Computed values

compound, space group, theory, result
CrF5, No. 15, r2SCAN+U+rVV10, per-atom electron population of the occupied Cr(3d) states 3.6; centroid of the occupied Cr 3d PDOS (E_VBM = 0) -4.35 eV; per-atom electron population of the occupied F(2p) states 5.4; centroid of the occupied F 2p PDOS (E_VBM = 0) -3.02 eV
Ca3NiCu3, C2/m, r2SCAN, per-atom electron population of the occupied Ni(3d) states 9.1; Ni 3d-band center vs. E_F (occupied states) -1.43 eV; per-atom electron population of the occupied Cu(3d) states 9.8; Cu 3d-band center vs. E_F (occupied states) -3.03 eV